Simulation summary

DFT-r2SCAN predicts that tetragonal CuAgIn₁₂Bi₂ [I4/mmm] has a mass per unit volume of 8.022 g/cm³, a mean distance to the closest neighbouring atom of 3.122 Å, an a of 6.887 Å, a unit-cell parameter c of 17.17 Å, a mean Ag–neighbor distance (12 nearest neighbors) of 3.298 Å and a mean Cu–neighbor distance (12 nearest neighbors) of 3.154 Å.

DFT-r2SCAN predicts that Cd3Hg3S2Se4 [P1] has a mass per unit volume of 6.503 g/cm³, a mean distance to the closest neighbouring atom of 2.594 Å, an a of 7.440 Å, a b of 7.444 Å, a unit-cell parameter c of 7.444 Å and a mean Cd–neighbor distance (4 nearest neighbors) of 2.616 Å.

DFT-PBEsol gives rhombohedral Zn₃Tl₂Se₆ [R3] a mass per unit volume of 6.426 g/cm³, a mean distance to the closest neighbouring atom of 2.480 Å, an a of 6.949 Å, a unit-cell parameter c of 20.00 Å and a mean Tl–neighbor distance (4 nearest neighbors) of 2.666 Å.

DFT-r2SCAN predicts that monoclinic Li₃Al₂GaO₆ [Cm] has a mass per unit volume of 3.250 g/cm³, a mean distance to the closest neighbouring atom of 1.777 Å, an a of 5.269 Å, a b of 9.124 Å, a unit-cell parameter c of 5.407 Å and a conventional-cell β of 109.0 degrees.

HSE06+D3 predicts that monoclinic Bi₆Se₂S₄Te₃ [Cm] has a mass per unit volume of 7.144 g/cm³, a mean distance to the closest neighbouring atom of 2.841 Å, an a of 7.213 Å, a b of 12.49 Å, a unit-cell parameter c of 10.21 Å and a conventional-cell β of 103.6 degrees.

DFT-r2SCAN gives tetragonal Ba₂Ni₃PdP₈ [P-4m2] a mass per unit volume of 5.276 g/cm³, a mean distance to the closest neighbouring atom of 2.367 Å, an a of 6.575 Å, a unit-cell parameter c of 5.860 Å, a mean Pd–neighbor distance (4 nearest neighbors) of 2.355 Å and a mean Ni–neighbor distance (4 nearest neighbors) of 2.215 Å.

DFT-r2SCAN gives triclinic Fe₂Si₃Ge₅As₃P₅ [P1] a mass per unit volume of 4.950 g/cm³, a mean distance to the closest neighbouring atom of 2.319 Å, an a of 6.234 Å, a b of 6.436 Å, a unit-cell parameter c of 8.772 Å and a mean Si–neighbor distance (4 nearest neighbors) of 2.350 Å.

DFT-r2SCAN gives tetragonal HgMoNiIr [I4/mmm] a mass per unit volume of 15.04 g/cm³, a mean distance to the closest neighbouring atom of 2.679 Å, an a of 3.932 Å, a unit-cell parameter c of 15.64 Å, a mean Ir–neighbor distance (12 nearest neighbors) of 2.778 Å and a mean Ni–neighbor distance (12 nearest neighbors) of 2.777 Å.

DFT-HSE06 gives monoclinic In₂SnGeO₇ [Cm] a mass per unit volume of 5.811 g/cm³, a mean distance to the closest neighbouring atom of 1.879 Å, an a of 6.628 Å, a b of 8.997 Å, a unit-cell parameter c of 5.210 Å and a conventional-cell β of 101.4 degrees.

DFT-r2SCAN gives Sr2Sb2O2Se3 [C2/m] a mass per unit volume of 5.292 g/cm³, a mean distance to the closest neighbouring atom of 2.379 Å, an a of 13.40 Å, a b of 4.035 Å, a unit-cell parameter c of 9.574 Å and a conventional-cell β of 123.5 degrees.

DFT-r2SCAN predicts that cubic Ca₄CdAg₃ [Im-3m] has a mass per unit volume of 4.810 g/cm³, a mean distance to the closest neighbouring atom of 3.221 Å, an a of 7.439 Å, a mean Ag–neighbor distance (8 nearest neighbors) of 3.221 Å and a mean Cd–neighbor distance (8 nearest neighbors) of 3.221 Å.

DFT-HSE06 gives TiSnGe2O8 [Immm] a mass per unit volume of 5.946 g/cm³, a mean distance to the closest neighbouring atom of 1.913 Å, an a of 5.930 Å, a b of 6.402 Å, a unit-cell parameter c of 6.471 Å and a mean Sn–neighbor distance (6 nearest neighbors) of 2.034 Å.

DFT-PBEsol predicts that monoclinic Ta₂Pd₄AgHg₂ [C2/m] has a mass per unit volume of 14.56 g/cm³, a mean distance to the closest neighbouring atom of 2.762 Å, an a of 8.900 Å, a b of 3.871 Å, a unit-cell parameter c of 8.976 Å and a conventional-cell β of 107.0 degrees.

DFT-r2SCAN gives rhombohedral Ag₅Sn [R32] a mass per unit volume of 9.989 g/cm³, a mean distance to the closest neighbouring atom of 2.942 Å, an a of 5.117 Å, a unit-cell parameter c of 14.47 Å and a mean Ag–neighbor distance (12 nearest neighbors) of 2.954 Å.

DFT-HSE06 predicts that triclinic Al₂Ga₂PAs₂Sb [P1] has a mass per unit volume of 4.357 g/cm³, a mean distance to the closest neighbouring atom of 2.442 Å, an a of 5.741 Å, a b of 5.741 Å, a unit-cell parameter c of 7.024 Å and a mean Ga–neighbor distance (4 nearest neighbors) of 2.489 Å.

r2SCAN+D3(BJ) predicts that triclinic TiSn₂S₂SeTe₃ [P1] has a mass per unit volume of 5.445 g/cm³, a mean distance to the closest neighbouring atom of 2.618 Å, an a of 6.641 Å, a b of 6.650 Å, a unit-cell parameter c of 7.473 Å and a mean Ti–neighbor distance (6 nearest neighbors) of 2.648 Å.

DFT-r2SCAN gives monoclinic SnGe₅Si₅C [Cm] a mass per unit volume of 4.278 g/cm³, a mean distance to the closest neighbouring atom of 2.275 Å, an a of 14.38 Å, a b of 3.836 Å, a unit-cell parameter c of 9.295 Å and a conventional-cell β of 106.2 degrees.

DFT-PBEsol gives tetragonal PbHg₃Se₄ [I-42m] a mass per unit volume of 7.464 g/cm³, a mean distance to the closest neighbouring atom of 2.700 Å, an a of 6.315 Å and a mean Hg–neighbor distance (4 nearest neighbors) of 2.673 Å.

DFT-r2SCAN gives CeNiAlSi3 [Cmcm] a mass per unit volume of 5.216 g/cm³, a mean distance to the closest neighbouring atom of 2.496 Å, an a of 3.835 Å, a b of 16.86 Å, a unit-cell parameter c of 6.106 Å and an average distance from Al to the nearest atom of 2.364 Å.

DFT-r2SCAN predicts that triclinic Ra₂IBr₇ [P1] has a mass per unit volume of 5.070 g/cm³, a mean distance to the closest neighbouring atom of 2.898 Å, an a of 5.545 Å, a b of 8.331 Å, a unit-cell parameter c of 8.740 Å and an average distance from I to the nearest atom of 2.608 Å.

DFT-r2SCAN gives monoclinic Ba₄SrMg₃Si₄ [Pm] a mass per unit volume of 3.782 g/cm³, a mean distance to the closest neighbouring atom of 3.059 Å, an a of 8.294 Å, a b of 4.838 Å, a unit-cell parameter c of 8.997 Å and a conventional-cell β of 91.28 degrees.

r2SCAN+D3(BJ) predicts that triclinic Bi₂I₅Br [P1] has a mass per unit volume of 5.538 g/cm³, a mean distance to the closest neighbouring atom of 3.011 Å, an a of 7.489 Å, a b of 7.512 Å, a unit-cell parameter c of 8.162 Å and a mean Br–neighbor distance (2 nearest neighbors) of 2.912 Å.

DFT-r2SCAN predicts that Ag2ZnAsSe3S [P1] has a mass per unit volume of 5.258 g/cm³, a mean distance to the closest neighbouring atom of 2.431 Å, an a of 5.949 Å, a b of 5.992 Å, a unit-cell parameter c of 6.911 Å and a mean S–neighbor distance (4 nearest neighbors) of 2.432 Å.

DFT-PBEsol gives monoclinic Y₂NiGe₂ [C2/m] a mass per unit volume of 6.610 g/cm³, a mean distance to the closest neighbouring atom of 2.610 Å, an a of 10.30 Å, a b of 4.171 Å, a unit-cell parameter c of 10.10 Å and a conventional-cell β of 117.9 degrees.